Computed values

Task: estimate the r²SCAN result for Ba3O2Te (Immm, no. 71).
Answer: calculated E_gap 2.1 eV

Q: What does HSE06 give for Cs3Ta(O2)4 (I-42m)?
A: The calculated E_gap is 5.5 eV.

Q: What does r2SCAN+rVV10 give for Cs2SiCl6 (Fm-3m, no. 225)?
A: The calculated E_gap is 3.7 eV.

Task: estimate the HSE06 result for Bi2PoTe2 (P-3m1, no. 164).
Answer: calculated E_gap 0.7 eV

Task: estimate the HSE06 result for MgPdCl5 (P-1).
Answer: calculated E_gap 0.7 eV

Task: estimate the GW (G0W0 from r2SCAN) result for NaB5C (I4/mmm).
Answer: calculated E_gap 2.3 eV

Q: What does r²SCAN give for LiPtSb (F-43m)?
A: The calculated E_gap is 0.0 eV.

Task: estimate the HSE06 result for Li3AlAs2 (lithium aluminum arsenide) (Ibam, no. 72).
Answer: calculated E_gap 1.7 eV